First-principles data

## bare Si(111), with adatoms and rest atoms (2×2), Cl atom (bonded to Si of the surface) of reacted MoO2Cl2 (split into ClMoO2 (on Si) and Cl (on Si)), 0.65 nm⁻² coverage
r²SCAN ΔSCF on r²SCAN+rVV10 geometries results
remark: not checked against measurements; the real surface's full reconstruction is left out; other products may be lower
initial-state component of the Cl 2p3/2 binding energy shift with respect to Cl bound to Mo in gaseous MoO2Cl2: -0.87 eV

## hydroxylated monoclinic HfO2 (-111) facet with 2.3 terminal OH and 2.3 μ-OH groups per nm², Cl atom (in Cl5W; bonded to W; Cl-W 2.32 Å; one of 2 alike) of reacted WCl6 (split into Cl5W (on Hf and O) and Cl (on Hf)), 0.76 nm⁻² coverage
r²SCAN ΔSCF on r²SCAN+rVV10 geometries results
remark: not checked against measurements; other products may be lower
initial-state component of the Cl 2p3/2 binding energy shift with respect to Cl bound to W in gaseous WCl6: -1.04 eV